First-principles data

Compound  Space group  Case  Theory  Remark  Result
Ta(110) with a terrace Cl density of 4.9 per nm²  -  etch step *TaCl2 + *Cl → TaCl3(g) (the Ta is an adatom, and takes Cl from the terrace), A = 1.23 nm² per surface cell  transition-state theory on r²SCAN+rVV10  not checked against measurements; a higher saddle may lie on the way; the products lie above the transition state  log10 of the rate constant for crossing the barrier (in s⁻¹) at 25 °C 5.3; log10 of the rate constant for crossing the barrier (in s⁻¹) at 250 °C 8.4; log10 of the rate constant for crossing the barrier (in s⁻¹) at 600 °C 10.0
SH/H-terminated Ge(100)-(2×1) (one of each per dimer, all SH on the same side of the dimer row)  -  band of the torsion of CH3 bonded to N (mixed with the skeletal bend at Hf bonded to three N and S; 2 modes per cell) at the reacting site after the step S-H* + Hf(NMe2)4 → S-Hf(NMe2)3* + HNMe2, A_cell = 1.3 nm²  r²SCAN+rVV10  the product may have lower forms  contribution of the assigned motion to the band 43 %
Ta substitution for Ti at the (113) TB of C54 TiSi2  -  A = 0.72 nm² per solute, unit cell set with c > b > a  GGA-PBEsol  not checked against measurements; the fracture surfaces are metastable  ΔW_sep per solute atom (Rice-Wang), solute at the most stable site of either fracture surface, negative for embrittlement -0.12 eV
gas-phase dissociative ionization e⁻ + SrCp2 → SrCp⁺ + Cp + 2 e⁻  -  -  CCSD(T)//ωB97X-D3(BJ)  not checked against measurements  thermodynamic threshold energy at 0 K 8.79 eV
otherwise clean Si0.75Ge0.25(001)-2×1  -  band of the Si-Cl stretch of Cl bonded to Si (one mode per cell) at the reacting site before the step Cl* + H* → HCl(g) (at the two atoms of one dimer (Si-Cl and Si-H)), A_cell = 2.4 nm²  r²SCAN+rVV10  -  avg. bond length (stretching bonds) 2.077 Å; longitudinal interatomic force constant (Cartesian IFC) of the bond 13.5 eV/Å²
SiO2(101) (α-cristobalite, single SiOH: 4.9 nm⁻²)  -  Ga atom (bonded to 3 I, and to O of the surface) of intact adsorbed GaI3, θ = 0.61 nm⁻²  HSE06 ΔSCF on r²SCAN+rVV10 geometries  its lab check passed, but had no case like this; its calibration, in a metal, may not carry over  Ga 2p3/2 core ionization energy (relative to the vacuum level of the surface with no adsorbate, calibrated using one experimental peak) 1124.27 eV
reaction Al(iPr-amd)I* → Al(iPr-amd)* + I* on Al-terminated Ni2Al3(10-11)  -  iPr-amd: N,N'-diisopropylacetamidinate  optB88-vdW//rev-vdW-DF2  this method puts whole depositions too far uphill  reaction energy with each species adsorbed separately 0.02 eV
clean m-HfO2(-111)  -  intact adsorbed BF3, θ = 0.76 nm⁻²  r²SCAN on r²SCAN+rVV10 geometries  -  adsorption-induced vacuum level shift ΔE_vac (relative to the surface without adsorbate) 0.55 eV
clean β-Si3N4(10-10) slab  -  Zr atom (in Cl2Zr; bonded to 2 Cl, and to 3 N of the surface) of reacted ZrCl4 (split into Cl2Zr (on N and Si) and 2 × Cl (on Si)), θ = 0.76 nm⁻²  r²SCAN ΔSCF on r²SCAN+rVV10 geometries  not checked against measurements; other products may be lower; less sure for a transition metal in a compound  initial-state contribution to the Zr 3d5/2 core-level shift relative to Zr bonded to 4 Cl in gas-phase ZrCl4 0.24 eV
VSi2  P6222  interstitial F, under 1 bar each of HF and H2, if no compound forms  PBEsol on rescaled r²SCAN geometries  not checked against measurements  log₁₀ ceq (dissolved F atoms per host atom, T = 100 °C) -62.0; log₁₀ ceq (dissolved F atoms per host atom, T = 400 °C) -36.5; log₁₀ ceq (dissolved F atoms per host atom, T = 800 °C) -24.6
amorphous mixed oxide of indium, gallium and zinc in the atomic proportions 5:1:3  -  Ga atom (bonded to 5 O; 2.32 Å from the defect) at interstitial H (charge -1; as a hydroxyl; nearest metals Ga at 2.3 Å, Zn at 2.4 Å, In at 2.7 Å, Zn at 2.8 Å and In at 2.9 Å)  LAK on r²SCAN geometries  such values missed their lab check; a learned potential made the glass; it may ionize in a larger cell; metals trap two of the electrons, and in HSE06 such forms are almost never as stable as charge +1; includes a lasting rearrangement of the glass  gallium-71 quadrupolar coupling C_Q -18.7 MHz
w-aluminum nitride  -  Si_{Al}-Zn_{Al} associate, charge +1, spin 1/2, about C1 symmetry, nucleus: Al with 4 N at 1.87 to 1.91 Å, 1.91 Å from the atom with the most spin  HSE  the isotropic part lacks core polarization  smallest-magnitude principal component of A(²⁷Al) -21.3 MHz; intermediate-magnitude principal component of A(²⁷Al) -23.6 MHz; largest-magnitude principal component of A(²⁷Al) -24.2 MHz